Calculated properties

## francium potassium antimonide (FrK₂Sb) in #225
r2SCAN+rVV10 results
calculated least direct gap: 1.36 eV
calculated band gap with spin-orbit coupling: 1.19 eV
calculated least direct gap with spin-orbit coupling: 1.19 eV